DFT results

Compound, Symmetry, Method, Result
Sr2CaPt7Al2, "R-3m, no. 166", r2SCAN, stiffness matrix element C11 214 GPa; stiffness matrix element C12 85.4 GPa; stiffness matrix element C13 86.9 GPa; stiffness matrix element C33 216 GPa; stiffness matrix element C44 48.2 GPa; stiffness matrix element C14 11.0 GPa
ScAgAu2, "Pmmn, no. 59", r2SCAN, stiffness matrix element C11 198 GPa; stiffness matrix element C12 92.5 GPa; stiffness matrix element C13 81.3 GPa; stiffness matrix element C22 130 GPa; stiffness matrix element C23 111 GPa; stiffness matrix element C33 201 GPa
V2Ru3Pt3, "Pmmm, no. 47", r2SCAN, stiffness matrix element C11 477 GPa; stiffness matrix element C12 186 GPa; stiffness matrix element C13 228 GPa; stiffness matrix element C22 482 GPa; stiffness matrix element C23 209 GPa; stiffness matrix element C33 461 GPa
La3Ni2Pt7, "R-3m, no. 166", r2SCAN, stiffness matrix element C11 266 GPa; stiffness matrix element C12 129 GPa; stiffness matrix element C13 107 GPa; stiffness matrix element C33 246 GPa; stiffness matrix element C44 51.2 GPa; stiffness matrix element C14 9.5 GPa